Calculated properties

Within BEEF-vdW on rescaled rev-vdW-DF2 geometries, subsurface interstitial H under the ferromagnetic Ni(100) surface (1.8 H atoms/nm², most stable site 2.15 to 4.3 Å deep) (remark: the same calculation in rev-vdW-DF2 missed its lab check on pure metals) is found to have an energy relative to the adsorbed state H* of 0.56 eV.

Within rev-vdW-DF2, H at a subsurface interstitial site of Mo(111) (the most weakly bound atom of an adsorbed layer of 15.5 H atoms/nm² (8 per cell), with the others left on the surface, most stable site 2.15 to 4.3 Å deep) (remark: this method missed its lab check on pure metals) is found to have an energy relative to the adsorbed state H* of 0.81 eV.